First-principles data

Q: What does HISS give for NbIrAgAl (space group No. 216) (remark: without LO-TO splitting)?
A: The ω_max(Γ) is 267 1/cm.

Q: What does PET-OMAD-S (machine-learned potential) give for B2 PdCu (space group Pm-3m) (at 8 GPa) (remark: without LO-TO splitting)?
A: The ω_max(Γ) is 244 1/cm.

Task: estimate the DFT-LDA result for Ca₂AgSb (space group No. 225) (remark: without LO-TO splitting).
Answer: ω_max(Γ) 196 1/cm

Q: What does DFT (PBEsol) give for Si₇Sn (space group No. 121) (remark: without LO-TO splitting)?
A: The ω_max(Γ) is 499 1/cm.

Q: What does WC give for ZnBi2F8 (space group C2/m) (remark: without LO-TO splitting)?
A: The ω_max(Γ) is 534 1/cm.

Task: estimate the Stillinger-Weber (force field) result for Zn5Se4Te (space group I-4m2) (-1% biaxial strain in the (100) plane) (remark: without LO-TO splitting).
Answer: ω_max(Γ) 336 1/cm

Task: estimate the r2SCAN meta-GGA result for Sc₂ZrPdPt₂ (space group No. 15) (ε_biax = +2% in the (001) plane, all other strains zero) (remark: without LO-TO splitting).
Answer: ω_max(Γ) 219 1/cm

Task: estimate the MACE-MPA-0 (machine-learned potential) result for KAg2SbSe4 (space group I-42m) (-1% biaxial strain in the (100) plane) (remark: without LO-TO splitting).
Answer: ω_max(Γ) 214 1/cm

Task: estimate the MACE-MPA-0 (machine-learned potential) result for Sc₂IrCu (space group No. 225) (+1.6% isotropic strain within the (110) plane) (remark: without LO-TO splitting).
Answer: ω_max(Γ) 209 1/cm

Q: What does DFT (PBEsol) give for CdGaAsSe (space group No. 160) (same cell size and shape as CdGaAsS) (remark: without LO-TO splitting)?
A: The ω_max(Γ) is 269 1/cm.

Q: What does rVV10 give for ScBiO₂I₂ (space group No. 99) (same cell size and shape as YBiO₂I₂) (remark: without LO-TO splitting)?
A: The ω_max(Γ) is 430 1/cm.

Task: estimate the PET-OMAD-S (machine-learned potential) result for Au₂Al₃ (space group No. 164) (remark: without LO-TO splitting).
Answer: ω_max(Γ) 270 1/cm